DFT results

## mono-H-terminated Ge(111), one H per top-layer Ge, etch step (*Ge)3Ge(OCH3) + HF(g) → (*Ge)2GeF(OCH3) + *GeH (HF breaking the Ge-Ge back bond), 1.25 nm² slab cell
r2SCAN+rVV10 results
Ge-F distance at the transition state (a bond that the reaction forms): 2.03 Å
Ge-H distance at the transition state (a bond that the reaction forms): 1.75 Å
F-H distance at the transition state (a bond that the reaction breaks): 1.18 Å
Ge-Ge distance at the transition state (a bond that the reaction breaks): 3.08 Å
lower bound on the transition state's imaginary frequency: 744 cm-1